Relaxed structures from a DFT study of Ti on Ga's site at the Ga core of the Lomer edge dislocation in GaAs (F-43m)

They can include metastable forms and reference structures, such as a clean host or a free molecule. Learned potentials proposed many of the starting structures, and made any amorphous part.

The defect in the dipole's cell (As280Ga279Ti, net moment 1 μB), relaxed in r2SCAN:
560
Lattice="19.9079 -20.1493 -2.0116 19.9108 20.1493 1.9971 0 0 16.0337" pbc="T T T"
Ga 19.948 -18 0.003
As 22.042 -16.563 -0.006
As 18.07 -16.511 -0.002
Ga 20.438 -12.251 -0.006
Ga 24.431 -12.282 -0.008
Ga 16.546 -12.146 -0.007
Ga 12.63 -11.978 -0.005
As 26.511 -10.882 -0.009
As 18.53 -10.756 -0.006
As 22.451 -10.813 -0.008
As 10.614 -10.672 -0.005
As 14.639 -10.681 -0.007
Ga 8.625 -6.668 -0.007
Ga 12.595 -6.675 -0.005
Ga 16.496 -6.566 -0.005
Ga 20.365 -6.477 -0.007
Ga 24.375 -6.469 -0.009
Ga 28.465 -6.378 -0.01
Ga 32.575 -6.381 -0.01
As 10.612 -5.361 -0.005
As 6.721 -5.212 -0.011
As 14.502 -5.226 -0.004
As 18.353 -5.038 -0.007
As 22.316 -5.028 -0.008
As 26.354 -4.975 -0.01
As 34.684 -4.982 -0.008
As 30.521 -4.855 -0.01
Ga 9.396 -1.235 -0.005
Ga 11.831 -1.237 -0.005
Ga 5.545 -0.813 -0.007
Ga 15.677 -0.823 -0.007
Ga 1.524 -0.745 0.026
Ga 19.691 -0.743 -0.008
Ga 23.727 -0.699 -0.009
Ga 37.315 -0.705 -0.009
Ga 27.819 -0.621 -0.01
Ga 33.229 -0.622 -0.011
As 19.552 -19.403 2.004
Ga 18.29 -15.095 2.002
Ga 22.257 -15.141 1.998
As 20.327 -13.673 1.999
As 24.345 -13.736 1.996
As 16.475 -13.519 2.001
Ga 18.528 -9.363 1.999
Ga 22.452 -9.367 1.996
Ga 26.498 -9.392 1.995
Ga 30.524 -9.399 1.994
Ga 10.612 -9.329 1.999
Ga 14.627 -9.338 2
As 8.603 -8.011 1.998
As 12.624 -8.019 1.999
As 16.576 -7.935 1.999
As 20.468 -7.901 1.997
As 24.461 -7.929 1.995
As 28.51 -7.875 1.994
Ga 10.614 -4.028 1.999
Ga 6.842 -3.858 1.999
Ga 14.385 -3.863 1.999
Ga 18.159 -3.626 1.997
Ga 22.129 -3.597 1.996
Ga 26.219 -3.52 1.994
Ga 34.825 -3.523 1.994
Ga 30.523 -3.362 1.994
As 8.79 -2.51 1.999
As 12.438 -2.512 1.999
As 5.118 -2.208 1.998
As 16.109 -2.214 1.998
As 20.047 -2.149 1.997
As 24.057 -2.118 1.995
As 36.986 -2.12 1.996
As 28.222 -2.024 1.994
As 32.825 -2.024 1.994
Ga 8.181 1.912 2
Ga 13.049 1.91 1.998
Ga 4.051 2.099 2.002
Ga 17.18 2.097 1.996
Ga 21.192 2.145 1.996
Ga 25.129 2.205 1.995
Ga 35.922 2.205 1.993
Ga 28.793 2.681 1.994
Ga 32.259 2.682 1.993
As 10.616 3.107 2
As 6.24 3.472 2.002
As 14.993 3.466 1.998
As 19.098 3.583 1.996
As 23.068 3.636 1.996
As 26.77 3.932 1.994
As 34.281 3.933 1.993
As 30.525 4.279 1.993
Ga 8.604 7.725 2.005
Ga 12.633 7.718 2.001
Ga 16.71 7.864 1.998
Ga 20.703 7.899 1.996
Ga 24.596 8.008 1.993
Ga 28.509 8.173 1.992
As 10.619 9.246 2.002
As 14.629 9.262 2
As 18.688 9.335 1.997
As 22.61 9.396 1.993
As 26.501 9.474 1.991
Ga 24.634 13.604 1.982
Ga 16.746 13.663 2.007
Ga 20.77 13.676 1.993
As 18.8 15.095 2.019
As 22.773 15.137 1.978
Ga 19.949 -18.002 4.008
As 22.043 -16.564 4.002
As 18.072 -16.513 4.006
Ga 20.438 -12.252 4.004
Ga 24.431 -12.282 4
Ga 16.548 -12.15 4.011
Ga 12.63 -11.978 4.005
As 26.511 -10.882 3.998
As 18.53 -10.756 4.005
As 22.451 -10.813 4.001
As 10.614 -10.671 4.004
As 14.64 -10.683 4.006
Ga 8.631 -6.672 4.004
Ga 12.597 -6.675 4.003
Ga 16.496 -6.565 4.003
Ga 20.366 -6.477 4.001
Ga 24.376 -6.469 3.999
Ga 28.466 -6.378 3.998
Ga 32.579 -6.38 3.997
As 10.615 -5.362 4.003
As 6.725 -5.22 4.003
As 14.502 -5.224 4.003
As 18.353 -5.038 4.001
As 22.316 -5.028 4
As 26.355 -4.975 3.999
As 34.69 -4.978 3.998
As 30.523 -4.855 3.998
Ga 9.397 -1.236 4.003
Ga 11.832 -1.237 4.003
Ga 5.551 -0.819 4.005
Ga 15.677 -0.822 4.002
Ga 1.541 -0.736 4.012
Ga 19.691 -0.743 4.001
Ga 23.727 -0.699 4
Ga 37.322 -0.699 3.999
Ga 27.819 -0.621 3.998
Ga 33.231 -0.621 3.998
As 7.748 0.532 4.005
As 13.481 0.53 4.002
As 3.677 0.699 4.009
As 17.554 0.694 4
As 21.585 0.744 4
As 25.622 0.816 4
As 35.428 0.817 3.998
As 29.282 1.343 3.998
As 31.769 1.344 3.998
Ga 10.616 4.633 4.003
Ga 6.402 4.912 4.006
Ga 14.831 4.908 4.002
Ga 18.885 5.007 4.001
Ga 22.852 5.052 4
Ga 26.68 5.306 3.998
Ga 34.371 5.306 3.998
Ga 30.525 5.579 3.997
As 8.582 6.216 4.005
As 12.651 6.212 4.003
As 16.795 6.41 4.002
As 20.814 6.475 4
As 24.665 6.63 3.998
As 28.515 6.839 3.997
As 32.535 6.838 3.997
Ga 14.636 10.749 4.006
Ga 18.688 10.781 4
Ga 22.613 10.791 3.997
Ga 26.51 10.824 3.993
As 16.671 12.209 4.009
As 24.558 12.228 3.988
As 12.628 12.273 4.005
As 20.672 12.25 3.998
Ga 19.004 16.55 4.007
Ga 22.981 16.529 3.997
As 21.089 17.999 4.018
As 19.551 -19.408 6.008
Ga 18.302 -15.115 6.023
Ga 22.259 -15.141 6.006
As 20.329 -13.676 6.009
As 24.349 -13.736 6.003
As 16.485 -13.533 6.016
Ga 18.529 -9.362 6.008
Ga 22.453 -9.368 6.005
Ga 26.499 -9.393 6.002
Ga 30.523 -9.402 6
Ga 10.613 -9.329 6.009
Ga 14.626 -9.335 6.009
As 8.604 -8.013 6.01
As 12.624 -8.017 6.008
As 16.577 -7.934 6.007
As 20.469 -7.901 6.006
As 24.462 -7.929 6.003
As 28.51 -7.875 6.002
Ga 10.614 -4.028 6.007
Ga 6.843 -3.859 6.008
Ga 14.385 -3.863 6.007
Ga 18.159 -3.626 6.005
Ga 22.129 -3.596 6.004
Ga 26.219 -3.52 6.003
Ga 34.826 -3.523 6.002
Ga 30.524 -3.362 6.002
As 8.791 -2.51 6.007
As 12.439 -2.512 6.008
As 5.119 -2.209 6.011
As 16.11 -2.214 6.006
As 20.048 -2.149 6.005
As 24.057 -2.118 6.004
As 36.988 -2.12 6.001
As 28.222 -2.024 6.003
As 32.826 -2.025 6.002
Ga 8.181 1.912 6.01
Ga 13.05 1.91 6.006
Ga 4.052 2.099 6.017
Ga 17.18 2.097 6.005
Ga 21.192 2.145 6.004
Ga 25.13 2.205 6.004
Ga 35.923 2.205 6.003
Ga 28.793 2.681 6.002
Ga 32.259 2.682 6.002
As 10.617 3.108 6.007
As 6.241 3.472 6.01
As 14.993 3.466 6.006
As 19.098 3.583 6.005
As 23.069 3.636 6.004
As 26.77 3.932 6.002
As 34.282 3.932 6.002
As 30.526 4.279 6.002
Ga 8.604 7.725 6.005
Ga 12.632 7.716 6.006
Ga 16.711 7.863 6.005
Ga 20.705 7.899 6.003
Ga 24.598 8.008 6.002
Ga 28.509 8.175 6
As 10.618 9.245 6.006
As 14.628 9.258 6.007
As 18.69 9.335 6.004
As 22.612 9.396 6.001
As 26.501 9.476 5.999
Ga 24.645 13.586 5.999
Ga 16.76 13.676 6.008
Ga 20.774 13.672 6.003
As 18.82 15.117 6.007
As 22.786 15.111 5.998
Ga 19.989 -18.047 8.033
As 22.062 -16.567 8.009
As 18.102 -16.548 8.03
Ga 20.441 -12.252 8.012
Ga 24.433 -12.284 8.008
Ga 16.547 -12.147 8.015
Ga 12.631 -11.978 8.013
As 26.512 -10.883 8.007
As 18.532 -10.757 8.013
As 22.453 -10.814 8.009
As 10.615 -10.672 8.013
As 14.64 -10.682 8.013
Ga 8.628 -6.669 8.014
Ga 12.596 -6.674 8.012
Ga 16.497 -6.565 8.011
Ga 20.366 -6.476 8.01
Ga 24.376 -6.469 8.008
Ga 28.466 -6.378 8.006
Ga 32.576 -6.382 8.004
As 10.613 -5.361 8.012
As 6.724 -5.215 8.016
As 14.503 -5.225 8.011
As 18.354 -5.038 8.01
As 22.316 -5.028 8.009
As 26.354 -4.975 8.007
As 34.685 -4.983 8.002
As 30.522 -4.856 8.006
Ga 9.397 -1.235 8.012
Ga 11.831 -1.238 8.012
Ga 1.527 -0.756 8.006
Ga 5.545 -0.815 8.018
Ga 15.677 -0.822 8.01
Ga 19.691 -0.743 8.009
Ga 23.727 -0.699 8.008
Ga 37.319 -0.705 8.008
Ga 27.819 -0.621 8.007
Ga 33.231 -0.622 8.006
As 7.75 0.533 8.014
As 13.481 0.529 8.01
As 3.674 0.707 8.027
As 17.555 0.694 8.009
As 21.586 0.744 8.008
As 25.623 0.816 8.008
As 35.429 0.815 8.006
As 29.283 1.343 8.007
As 31.771 1.344 8.006
Ga 10.622 4.637 8.008
Ga 6.419 4.93 8.001
Ga 14.833 4.909 8.01
Ga 18.886 5.007 8.009
Ga 22.853 5.053 8.008
Ga 26.681 5.306 8.006
Ga 34.375 5.303 8.008
Ga 30.527 5.58 8.006
As 8.593 6.226 8.007
As 12.655 6.214 8.011
As 16.797 6.411 8.01
As 20.815 6.476 8.008
As 24.666 6.631 8.006
As 28.516 6.84 8.006
As 32.538 6.836 8.006
Ga 14.637 10.748 8.009
Ga 18.688 10.779 8.009
Ga 22.613 10.788 8.006
Ga 26.514 10.818 8.006
As 16.671 12.208 8.006
As 20.672 12.247 8.007
As 24.563 12.219 8.005
As 12.628 12.271 8.011
Ga 22.985 16.526 8
Ga 19.007 16.55 8.009
As 21.094 17.997 7.998
As 19.59 -19.504 10.036
Ga 18.3 -15.107 10.019
Ga 22.263 -15.146 10.016
As 20.333 -13.677 10.016
As 24.35 -13.737 10.013
As 16.483 -13.529 10.017
Ga 18.529 -9.362 10.016
Ga 22.453 -9.368 10.013
Ga 26.499 -9.393 10.011
Ga 30.524 -9.401 10.01
Ga 10.613 -9.329 10.017
Ga 14.626 -9.334 10.016
As 8.603 -8.013 10.018
As 12.623 -8.016 10.016
As 16.577 -7.934 10.016
As 20.469 -7.901 10.014
As 24.462 -7.929 10.012
As 28.51 -7.875 10.011
Ga 10.608 -4.027 10.015
Ga 14.386 -3.865 10.014
Ga 6.829 -3.85 10.02
Ga 18.159 -3.625 10.014
Ga 22.129 -3.596 10.013
Ga 26.218 -3.52 10.011
Ga 34.816 -3.529 10.006
Ga 30.521 -3.361 10.01
As 8.784 -2.506 10.017
As 12.439 -2.517 10.014
As 5.105 -2.195 10.03
As 16.109 -2.214 10.014
As 20.047 -2.149 10.013
As 24.057 -2.118 10.012
As 36.973 -2.133 10.005
As 28.221 -2.024 10.011
As 32.82 -2.026 10.009
Ga 8.209 1.922 10.009
Ga 13.055 1.91 10.014
Ga 17.182 2.098 10.013
Ga 21.193 2.145 10.012
Ga 4.119 2.15 10.007
Ga 25.131 2.205 10.012
Ga 35.932 2.195 10.015
Ga 28.796 2.682 10.011
Ga 32.265 2.68 10.011
As 10.628 3.114 10.013
As 6.284 3.5 10.004
As 14.996 3.467 10.015
As 19.1 3.583 10.013
As 23.07 3.636 10.012
As 26.773 3.932 10.01
As 34.292 3.926 10.011
As 30.531 4.278 10.01
Ga 8.604 7.725 10.016
Ga 12.634 7.717 10.015
Ga 16.711 7.864 10.014
Ga 20.704 7.899 10.013
Ga 24.597 8.008 10.011
Ga 28.51 8.173 10.011
As 10.619 9.246 10.016
As 14.629 9.262 10.015
As 18.689 9.335 10.014
As 22.61 9.396 10.011
As 26.502 9.474 10.012
Ga 24.644 13.589 10.01
Ga 16.749 13.663 10.008
Ga 20.774 13.672 10.011
As 18.805 15.095 9.995
As 22.786 15.115 10.005
Ga 19.971 -18.034 12.015
As 22.057 -16.569 12.021
As 18.091 -16.534 12.015
Ga 20.44 -12.252 12.018
Ga 24.433 -12.283 12.017
Ga 16.547 -12.147 12.019
Ga 12.631 -11.978 12.02
As 26.512 -10.882 12.016
As 18.532 -10.756 12.019
As 22.453 -10.814 12.017
As 10.614 -10.672 12.021
As 14.64 -10.682 12.019
Ga 8.626 -6.669 12.021
Ga 12.594 -6.673 12.02
Ga 16.495 -6.565 12.02
Ga 20.365 -6.476 12.018
Ga 24.375 -6.469 12.016
Ga 28.465 -6.378 12.015
Ga 32.575 -6.382 12.014
As 10.61 -5.359 12.02
As 6.719 -5.216 12.02
As 14.501 -5.224 12.02
As 18.353 -5.038 12.018
As 22.316 -5.028 12.017
As 26.354 -4.975 12.015
As 34.684 -4.981 12.013
As 30.52 -4.856 12.014
Ga 9.416 -1.239 12.019
Ga 11.845 -1.245 12.02
Ti 1.699 -0.792 12.028
Ga 5.59 -0.764 12.017
Ga 15.679 -0.822 12.018
Ga 19.692 -0.743 12.018
Ga 23.727 -0.699 12.016
Ga 37.313 -0.724 12.015
Ga 27.819 -0.621 12.015
Ga 33.229 -0.625 12.014
As 7.796 0.546 12.018
As 13.485 0.529 12.019
As 17.556 0.694 12.017
As 21.586 0.744 12.017
As 3.768 0.808 12.022
As 25.623 0.816 12.016
As 35.428 0.805 12.015
As 29.283 1.344 12.015
As 31.77 1.342 12.014
Ga 10.623 4.637 12.021
Ga 6.418 4.926 12.022
Ga 14.834 4.909 12.019
Ga 18.886 5.007 12.018
Ga 22.852 5.053 12.017
Ga 26.681 5.306 12.015
Ga 34.375 5.303 12.014
Ga 30.528 5.578 12.014
As 8.593 6.224 12.022
As 12.655 6.214 12.02
As 16.797 6.411 12.019
As 20.815 6.476 12.017
As 24.666 6.631 12.015
As 28.517 6.837 12.015
As 32.539 6.835 12.014
Ga 14.637 10.75 12.019
Ga 18.686 10.781 12.017
Ga 22.61 10.791 12.015
Ga 26.511 10.822 12.016
As 16.671 12.212 12.018
As 20.668 12.25 12.016
As 24.559 12.224 12.017
As 12.627 12.272 12.021
Ga 18.969 16.51 11.994
Ga 22.945 16.541 12.005
As 21.008 17.972 11.988
As 19.543 -19.403 14.037
Ga 18.297 -15.107 14.019
Ga 22.259 -15.141 14.022
As 20.329 -13.675 14.023
As 24.349 -13.735 14.022
As 16.482 -13.527 14.022
Ga 18.528 -9.362 14.023
Ga 22.453 -9.368 14.021
Ga 26.499 -9.393 14.02
Ga 30.523 -9.401 14.019
Ga 10.612 -9.329 14.024
Ga 14.625 -9.334 14.023
As 8.602 -8.013 14.024
As 12.622 -8.016 14.023
As 16.577 -7.934 14.024
As 20.469 -7.901 14.022
As 24.462 -7.929 14.02
As 28.509 -7.875 14.02
Ga 10.607 -4.027 14.025
Ga 14.385 -3.865 14.026
Ga 6.827 -3.846 14.018
Ga 18.158 -3.626 14.022
Ga 22.128 -3.596 14.021
Ga 26.218 -3.52 14.019
Ga 34.812 -3.53 14.02
Ga 30.52 -3.362 14.019
As 8.783 -2.505 14.022
As 12.437 -2.517 14.028
As 5.105 -2.187 14.007
As 16.108 -2.215 14.023
As 20.047 -2.149 14.022
As 24.057 -2.118 14.021
As 36.967 -2.132 14.025
As 28.221 -2.024 14.019
As 32.818 -2.025 14.019
Ga 8.206 1.919 14.031
Ga 13.054 1.91 14.024
Ga 4.114 2.147 14.045
Ga 17.181 2.097 14.022
Ga 21.193 2.145 14.021
Ga 25.131 2.205 14.021
Ga 35.93 2.197 14.015
Ga 28.795 2.682 14.019
Ga 32.264 2.68 14.018
As 10.627 3.113 14.027
As 6.281 3.498 14.039
As 14.995 3.467 14.023
As 19.099 3.583 14.022
As 23.07 3.636 14.021
As 26.772 3.932 14.019
As 34.289 3.928 14.018
As 30.53 4.277 14.018
Ga 8.604 7.725 14.028
Ga 12.634 7.718 14.025
Ga 16.711 7.864 14.023
Ga 20.703 7.899 14.021
Ga 24.596 8.008 14.019
Ga 28.51 8.173 14.018
As 10.619 9.246 14.026
As 14.629 9.262 14.024
As 18.688 9.336 14.022
As 22.61 9.397 14.019
As 26.502 9.473 14.019
Ga 24.631 13.6 14.019
Ga 16.752 13.67 14.024
Ga 20.764 13.675 14.021
As 18.804 15.11 14.023
As 22.768 15.126 14.016
As 7.749 0.534 16.028
As 13.481 0.529 16.028
As 3.673 0.707 16.025
As 17.554 0.694 16.026
As 21.585 0.744 16.025
As 25.623 0.816 16.025
As 35.426 0.816 16.023
As 29.283 1.343 16.023
As 31.77 1.344 16.023
Ga 10.622 4.637 16.033
Ga 6.418 4.928 16.043
Ga 14.833 4.909 16.028
Ga 18.886 5.007 16.026
Ga 22.852 5.052 16.025
Ga 26.68 5.306 16.023
Ga 34.374 5.303 16.021
Ga 30.527 5.578 16.022
As 8.592 6.225 16.036
As 12.654 6.214 16.03
As 16.796 6.411 16.027
As 20.814 6.476 16.025
As 24.665 6.63 16.023
As 28.516 6.838 16.022
As 32.537 6.836 16.021
Ga 14.637 10.75 16.029
Ga 18.685 10.78 16.027
Ga 22.609 10.791 16.023
Ga 26.511 10.822 16.022
As 16.671 12.212 16.029
As 24.558 12.223 16.019
As 12.627 12.272 16.03
As 20.667 12.25 16.024
Ga 22.941 16.57 16.005
Ga 18.96 16.509 16.055
As 20.98 18.002 16.061
